Calculated properties

ordered Hg0.5Cd0.5I2 (#115); r²SCAN; average intralayer effective mass of electrons at the r²SCAN level 0.28 m_0
HgGa2Se4 (C2/m); derived from a calculation of effective masses (r2SCAN on HSE06+D3's structure, without spin-orbit coupling); average intralayer effective mass of electrons at the r²SCAN level 0.14 m_0
InOI (#59); derived from a calculation of effective masses (r2SCAN on HSE06+D3's structure, without spin-orbit coupling); average intralayer effective mass of electrons at the r²SCAN level 0.24 m_0